O interstitial at an asymmetric CSL boundary in bcc Mo, Σ = 17, θ = 61.9°, boundary planes (1 -5 5)/(-7 -1 1), position 13 in the MLIP stability order of 60 sites (most stable = 1), coverage of 0.71 solute atoms per nm² / RPBE (remark: not checked against measurements) / energy of segregation from the most favorable bulk Mo site (negative for exothermic segregation) -2.15 eV